Simulation summary

Compound & Space group & System & Method & Remark & Result \\
\hline
tetragonal NbP & I4$_1$md, No. 109 & substrate-free layer, 0.67 nm thick, parallel to the (100) plane, 4 monolayers & PBEsol on rescaled r2SCAN geometries & this method missed its lab check on elements' work functions & WF 4.70 eV \\
step in which adsorbed WCl$_6$ and adsorbed Si react to give adsorbed WCl$_5$ and adsorbed SiCl on W(110) & - & - & harmonic transition-state theory on optB88-vdW//rev-vdW-DF2 & the same calculation in rev-vdW-DF2 missed its lab check on barriers; the path may rise further; only an estimate, as no saddle converged & log10 of the forward rate constant in s⁻¹ at 200 °C, per site at unit coverages 10.0; log10 of the forward rate constant in s⁻¹ at 300 °C, per site at unit coverages 10.4; log10 of the forward rate constant in s⁻¹ at 400 °C, per site at unit coverages 10.6; log10 k$_b$ (s⁻¹ per site, unit coverages) at 300 °C -16.3 \\